Simulation summary

Compound & Space group & System & Theory & Remark & Result & experiment \\
\hline
alpha-FeF3 & - & - & r²SCAN & - & density 3.66 g/cm³; energy above competing phases -258 meV/atom; cohesive energy 4.45 eV/atom & density 3.52 g/cm³ (D0_12), cohesive energy 4.25 eV per atom (heats of formation) \\
NaCu3Ni4O12 & Im-3 & (110) surface & r²SCAN & - & surface energy 1.13 J/m2 & - \\
Ba4Nb4O11 & P4/mmm, no. 123 & j: 0.0, double counting: following, bands: r2scan, kelvin: 600 & r2SCAN+DMFT at 600 K with J = 0 eV, paramagnetic & - & paramagnet's gap by DMFT 0.0 eV; mass enhancement by DMFT 1.22; largest instantaneous local moment along one axis by DMFT 1.466 μB & - \\
Hf3CuSi3 & C2/m, no. 12 & - & derived from the RPA on the volume (on r2SCAN's orbitals) & - & density by the RPA 10.09 g/cm³ & - \\
Ag2CdGeSe4 & I-4, no. 82 & - & r²SCAN & - & formation energy -0.37 eV/atom & - \\
Sr5CaO6 & C2/m, no. 12 & - & r²SCAN & - & formation energy -3.00 eV/atom & - \\
Hf5AgBi3 & P63/mcm & (10-10) surface & r²SCAN & - & work function 4.10 eV & - \\
Fe13Rh3 & P4/mmm, no. 123 & (211) face & r²SCAN & - & surface energy 2.57 J/m2 & - \\
ZnAlON & Pmn2_1, no. 31 & (100) face & r²SCAN & - & surface energy 1.83 J/m2 & - \\
BaBeF4 & Pnma, no. 62 & - & r2SCAN+rVV10 & - & formation energy -3.98 eV/atom & - \\
D019 Co3Pt & - & - & r²SCAN & - & computed band gap 0.00 eV & - \\
CaTiGeO5 & C2/c, no. 15 & - & r²SCAN & - & volume 12.1 Å³/atom & - \\
delta-TaN & Fm-3m, no. 225 & (100) face & r²SCAN & - & work function 2.85 eV & TaN (phase not stated): work function 4.3 eV (film, approximate, gate metal) \\
CsNa2F3 & Immm & - & r²SCAN & - & density 3.78 g/cm³; energy above competing phases 28 meV/atom; cohesive energy 3.80 eV/atom & - \\
Tb2Se3 & Pnma, no. 62 & - & AMSET (on r2SCAN's bands) & - & mobility of electrons in the cell 61.0 cm²/(V s); mobility of holes in the cell 29.4 cm²/(V s) & - \\
Co5Al & P-62m & - & r²SCAN & - & shear modulus 79 GPa; Young's modulus 210 GPa & - \\
Ca12Be17O29 & F-43m, no. 216 & (100) face & r²SCAN & may be polar & surface energy 1.90 J/m2 & - \\
MgGa2GeN4 & I-42m, no. 121 & - & r²SCAN & - & formation energy -0.67 eV/atom & - \\
Cu2MgSiSeS3 & Pmn2_1, no. 31 & - & r2SCAN+rVV10 & - & volume 19.1 Å³/atom & - \\
RbLiCdTe2 & I-4m2 & - & derived from the RPA on the volume (on r2SCAN's orbitals) & - & density by the RPA 4.848 g/cm³ & - \\
ordered BeTe0.5Se0.5 & I-42d, no. 122 & - & r²SCAN & - & density 4.71 g/cm³; energy above competing phases 28 meV/atom; cohesive energy 3.77 eV/atom & - \\
HfZn2Sn & P4/mmm, no. 123 & (110) face & r²SCAN & - & surface energy 1.06 J/m2 & - \\
Zr3Ti2Si3 & P6_3/mcm, no. 193 & - & r²SCAN & - & volume 17.5 Å³/atom & - \\
HfZrCN & R3m, no. 160 & - & r²SCAN & - & formation energy -1.54 eV/atom & - \\